DFT results

Formula, Symmetry, Functional, Volume-normalised absorption cross-section of a small spherical particle in water over 400–700 nm [μm²/μm³], Volume-normalised absorption cross-section of a small spherical particle in water over 700–1350 nm [μm²/μm³]
Au4Sr2Ba3, C2/m, DFT-r2SCAN, 64, 6.7
Sn3IrNi2Sc3, P-62m, DFT-r2SCAN, 12, 4.1
TaNbW2, P4/mmm, DFT-r2SCAN, 13, 4.3
Pt6Cu2B, Fm-3m, DFT-r2SCAN, 20, 3.9
MgCo2Ga2, P4/mbm, DFT-r2SCAN, 13, 3.5
PtLu2Si, Amm2, DFT-r2SCAN, 19, 5.4
Ta2Ga3Al3, P-4m2, DFT-r2SCAN, 5.4, 1.9
Zn3Rh2Ca, P6/mmm, DFT-r2SCAN, 17, 5.5
Ga2Au4CuY, R-3m, DFT-r2SCAN, 22, 2.6
Zr4ON, C2/c, DFT-r2SCAN, 17, 5.5
RuTi6Te2, P-62m, DFT-r2SCAN, 12, 4.2
MoTa2Zr, Immm, DFT-r2SCAN, 13, 4.9
AuRuY4, C2/c, DFT-r2SCAN, 19, 6.5
ordered Cu3Sn0.5Si0.5, Pmm2, DFT-r2SCAN, 15, 6.8
InNi2Zr2, Cmmm, DFT-r2SCAN, 13, 5.6
AuCoFe2N, P4/mmm, DFT-r2SCAN, 15, 5.7
AlCuLa, P-62m, DFT-r2SCAN, 16, 4.3
IrTe2, C2, r²SCAN+rVV10, 12, 5.7
FeNi, C2/m, DFT-r2SCAN, 13, 5.0
Ta2ZrTe6, C2/m, r²SCAN+rVV10, 17, 8.2
W3V3B4, Amm2, DFT-r2SCAN, 12, 4.0
Pd9YSr2, R-3m, DFT-r2SCAN, 18, 4.8
Zn5Ag4Rh, P4/mmm, DFT-r2SCAN, 25, 2.2
PbNiLu, P-62m, DFT-r2SCAN, 12, 3.1